Calculated properties

r2SCAN gives In2TeSe2 (R-3m) a rigidity modulus of 16 GPa and a modulus of elasticity in tension of 39 GPa.